Simulation summary

Cs2KAgF6 (Fm-3m)
functional: r2SCAN
gap slope with pressure: 9.7 meV/GPa
calculated gap slope with log volume: -0.36 eV
calculated least direct gap slope with log volume: -0.36 eV
log moment slope with log volume: 0.05
hydrostatic bulk modulus: 37.1 GPa

manganese indium fluoride (MnInF3) (Pm-3m)
functional: r2SCAN+U
largest spin moment within a sphere: 4.25 μB

Cu3P2Se8 (P-3m1)
functional: r2SCAN+rVV10
mean Bader basin volume (Cu): 12.2 Å³
mean Bader basin volume (P): 15.1 Å³
mean Bader basin volume (Se): 30.5 Å³

yttrium titanium germanide (YTiGe4) (Amm2)
functional: r2SCAN
plasma frequency: 3.71 eV
rms Fermi velocity: 5.67 ×10⁵ m/s
resistivity times mean free path: 22.4 ×10⁻¹⁶ Ω m²
lowest plasma frequency: 1.91 eV
highest plasma frequency: 4.44 eV
resistivity times mean free path along best axis: 16.9 ×10⁻¹⁶ Ω m²

Cu3NbP4O16 (Pm)
functional: r2SCAN
electrons per atom (filled shells, Cu 3d): 9.1
band centre from the Fermi level (filled shells, Cu 3d): -2.42 eV
electrons per atom (filled shells, Nb 4d): 2.5
band centre from the Fermi level (filled shells, Nb 4d): -6.23 eV
electrons per atom (filled shells, P 3p): 1.0
band centre from the Fermi level (filled shells, P 3p): -6.31 eV

Zr2Pb4Sb2O13 (Imm2)
functional: r2SCAN
electrons per atom (filled shells, Pb 6s): 1.8
band centre from the valence band top (filled shells, Pb 6s): -5.49 eV
electrons per atom (filled shells, Pb 6p): 1.0
band centre from the valence band top (filled shells, Pb 6p): -2.88 eV
electrons per atom (filled shells, Zr 4d): 1.7
band centre from the valence band top (filled shells, Zr 4d): -3.06 eV

lanthanum manganese silicide (La2Mn3Si5) (P-1)
functional: r2SCAN
states at the Fermi level per eV per atom of its element (La 5d): 0.52
states at the Fermi level per eV per atom of its element (La 4f): 0.084
states at the Fermi level per eV per atom of its element (Mn 3d): 0.74
states at the Fermi level per eV per atom of its element (Si 3p): 0.19

YMgAu4 (C2/m)
functional: r2SCAN
interband ε2 (3 eV): 7.4
interband ε2 (5 eV): 6.7

MgZrIrPt intermetallic (F-43m)
functional: r2SCAN
unscreened plasma energy of free electrons: 5.79 eV
lowest plasmon: 12.61 eV
plasmonic quality −ε1/ε2 at 633 nm: 0.35
sunlight absorbed by an opaque piece: 38 %
daylight through a 10 nm film: 44 %
mean interband ε2 from 800 to 2500 nm: 38

SiH2Br2 (Fdd2)
functional: HSE06
calculated band gap: 5.84 eV

ScZrNiRu (Pmmm)
functional: r2SCAN
reflectance (450 nm): 47 %
reflectance (550 nm): 45 %
reflectance (633 nm): 48 %
reflectance (650 nm): 48 %

HgZn2Te3 (Cc)
functional: r2SCAN shifted to the HSE06 gap + spin-orbit coupling
calculated onset above band gap: 0.00 eV
onset of direct absorption at 10 per μm: 2.39 eV
direct absorption at 589 nm: 5.5 per μm
efficiency of an ideal solar cell 0.5 μm thick by direct absorption: 27.9 %

calcium silver germanide (Ca2AgGe2) (C2/m)
functional: r2SCAN
plasma frequency: 3.14 eV
rms Fermi velocity: 5.17 ×10⁵ m/s
resistivity times mean free path: 26.8 ×10⁻¹⁶ Ω m²
lowest plasma frequency: 2.17 eV
highest plasma frequency: 3.86 eV
resistivity times mean free path along best axis: 19.1 ×10⁻¹⁶ Ω m²

Rb2NpSbTe4 (P2/m)
functional: r2SCAN+rVV10
band centre from the valence band top (filled shells, Sb 5s): -8.62 eV
electrons per atom (filled shells, Sb 5p): 2.6
electrons per atom (filled shells, Te 5s): 1.8
band centre from the valence band top (filled shells, Te 5s): -10.51 eV
electrons per atom (filled shells, Te 5p): 4.7
band centre from the valence band top (filled shells, Te 5p): -1.95 eV

Sc6C2AsS3 (C2/m)
functional: r2SCAN
remark: metallic, and in good metals electrons carry most of the heat
bulk over shear modulus: 1.38
longitudinal sound speed: 7.60 km/s
transverse sound speed: 4.61 km/s
mean sound speed: 5.10 km/s
Debye temperature: 595 K
minimum lattice thermal conductivity: 1.4 W/(m K)

cesium potassium plutonium bromide (CsKPuBr6) (Cc)
functional: r2SCAN+U
sizes of spin moments (with spin-orbit coupling, Pu): 3.83 μB
net spin moment (with spin-orbit coupling): 3.87 μB per formula unit

BaPt2Ga (P63/mmc)
functional: r2SCAN
states at the Fermi level per eV per atom of its element (Ba 5d): 0.31
states at the Fermi level per eV per atom of its element (Pt 5d): 0.23
states at the Fermi level per eV per atom of its element (Ga 4s): 0.065
states at the Fermi level per eV per atom of its element (Ga 4p): 0.42

cobalt gallium germanide (Co3GaGe2) (P6/mmm)
functional: r2SCAN
electrons per atom (filled shells, Co 3d): 7.9
band centre from the Fermi level (filled shells, Co 3d): -2.14 eV
electrons per atom (filled shells, Ga 4s): 1.4
band centre from the Fermi level (filled shells, Ga 4s): -6.55 eV
electrons per atom (filled shells, Ga 4p): 2.1
band centre from the Fermi level (filled shells, Ga 4p): -3.40 eV

RbPbNbSe4 (P21/m)
functional: r2SCAN+rVV10
mean Bader charge (Rb): 0.83 e
mean Bader charge (Pb): 1.03 e
mean Bader charge (Nb): 1.68 e
mean Bader charge (Se): -0.88 e

cesium promethium neptunium sulfide (Cs3Pm3NpS8) (R-3m), Np-237 Moessbauer spectrometry
functional: r2SCAN+rVV10
isomer shift against NpAl2 (Np): -3 mm/s

FeNiPt4 intermetallic (Cmmm)
functional: r2SCAN
mean interband ε2 from 800 to 2500 nm: 45

calcium gallium silicide (Ca4GaSi3) (Pmm2)
functional: r2SCAN
mean interband ε2 from 800 to 2500 nm: 8.0

Ag4Au5Al intermetallic (P4/mmm)
functional: r2SCAN
permittivity at 633 nm (ε1): -19
permittivity at 633 nm (ε2): 9.5

sodium indium zirconium bromide (NaInZrBr6) (P-31c)
functional: r2SCAN+rVV10
distance to the next valence band: 0.50 eV

BaMgCoGa2 (P4/mmm)
functional: r2SCAN
formation energy: -0.25 eV per atom

Ru5GeSi4 (P4/mmm)
functional: r2SCAN
volume: 12.6 Å³ per atom

La4Sb2AsN2 (C2/m)
functional: r2SCAN+rVV10
electrons per atom (filled shells, Sb 5p): 3.6
band centre from the Fermi level (filled shells, Sb 5p): -1.85 eV
electrons per atom (filled shells, As 4s): 1.5
band centre from the Fermi level (filled shells, As 4s): -9.20 eV
electrons per atom (filled shells, As 4p): 3.8
band centre from the Fermi level (filled shells, As 4p): -1.20 eV

TaCo2Ir intermetallic (P4/mmm)
functional: r2SCAN
magnetic moment: 0.40 μB per atom

HfTa2Mo intermetallic (Immm)
functional: r2SCAN
states at the Fermi level per eV per atom of its element (Hf 5d): 0.69
states at the Fermi level per eV per atom of its element (Ta 5d): 0.92
states at the Fermi level per eV per atom of its element (Mo 4d): 0.69

chromium cobalt arsenide (CrCoAs2) (Pmn21)
functional: r2SCAN
bulk modulus: 97 GPa

SrCa3Sn2 (Pmc21)
functional: HSE06
calculated least direct gap: 0.59 eV
calculated band gap with spin-orbit coupling: 0.55 eV
calculated least direct gap with spin-orbit coupling: 0.55 eV

PbCdSe2O8 (R-3)
functional: r2SCAN shifted to the HSE06 gap
onset of direct absorption at 1 per μm: 5.42 eV
calculated onset above band gap: 0.35 eV
onset of direct absorption at 10 per μm: 5.95 eV
direct absorption at 589 nm: 0.00 per μm
efficiency of an ideal solar cell 0.5 μm thick by direct absorption: 0.0 %